Calculated properties

According to MACE-MPA-0 (machine-learned potential), Ag6InSn [P4/mmm] has a G_VRH of 16.77 GPa, an isotropic Young's modulus in the Voigt–Reuss–Hill (VRH) scheme of 46.43 GPa, a C11 of 80.49 GPa, a C12 of 59.93 GPa, a C13 of 60.32 GPa and a C33 of 80.33 GPa.
At the MACE-MPA-0 (machine-learned potential) level, WNiAl2 [Fm-3m] shows a G_VRH of 41.04 GPa, an isotropic Young's modulus in the Voigt–Reuss–Hill (VRH) scheme of 114.7 GPa, a C11 of 215.7 GPa, a C12 of 169.8 GPa, a C44 of 60.53 GPa and a polycrystalline Poisson's ratio ν (Hill average) of 0.397.
At the MACE-MPA-0 (machine-learned potential) level, Y3ScNi4Sb4 [P-43m] shows a G_VRH of 57.17 GPa, an isotropic Young's modulus in the Voigt–Reuss–Hill (VRH) scheme of 143.7 GPa, a C11 of 184.2 GPa, a C12 of 55.70 GPa, a C44 of 52.88 GPa and a polycrystalline Poisson's ratio ν (Hill average) of 0.257.
At the SevenNet-0 (machine-learned potential) level, ScTaC2 [R-3m] shows a G_VRH of 122.1 GPa, an isotropic Young's modulus in the Voigt–Reuss–Hill (VRH) scheme of 313.5 GPa, a C11 of 394.5 GPa, a C12 of 154.3 GPa, a C13 of 178.6 GPa and a C33 of 368.3 GPa.